{"compound": "Ga12O17", "space_group": "C2/m", "system": "(100) surface", "method": "r²SCAN", "remark": "on (100), with the saddle 0.65 eV below the gas", "energy barrier for dissociative chemisorption of H2O(g) with the chosen functional [eV]": 0.00}
{"compound": "niobium(V) oxide (Nb2O5)", "space_group": "C2/c, No. 15", "system": "(101) face", "method": "r²SCAN", "remark": "on (101), with the saddle 0.69 eV below the gas", "energy barrier for dissociative chemisorption of H2O(g) with the chosen functional [eV]": 0.00}